Computed values

Task: estimate the r²SCAN+rVV10 result for Sc adatom on free-standing O-doped 1H-WSe2 monolayer (one upper-face Se replaced by O) (where it lands from below) (remark: this method missed its lab check).
Answer: out-of-plane position relative to the sheet centre plane -3.53 Å

Q: What does r²SCAN+rVV10 give for one Ca atom on free-standing monolayer 1T-PtSe2 with one Se vacancy in the upper face (at the transition state for passing through)?
A: The out-of-plane position relative to the sheet centre plane is 0.23 Å, the Bader charge of Ca is 1.46 e, the local magnetic moment on the Ca atom from Hirshfeld partitioning is 0.04 μB, the net magnetic moment (spin) is 2 μB, the nearest-neighbour Ca–Pt distance is 2.66 Å and the nearest-neighbour Ca–Se distance is 2.82 Å.